{"compound": "Ti substituting for Si at the coincidence interface of C54 TiSi2(001) with bcc Ta(110)", "system": "most stable site, one antisite atom per 1.18 nm², matched at 6:15 surface cells, rotated by 10.7°, Ta strained by 1.6% and 0.2%, with a the shortest axis and c the longest", "method": "r²SCAN", "remark": "an idealized interface, with no sites tried inside the Ta", "shortest Ti-Si interatomic distance around the antisite [Å]": 2.49, "shortest Ti-Ti bond length at the antisite atom [Å]": 2.73, "Ti-antisite Bader charge [e]": 1.14, "Hirshfeld-derived magnetic moment on the antisite Ti atom [μB]": 0.00, "Voronoi volume of the Ti antisite [Å3]": 15.7}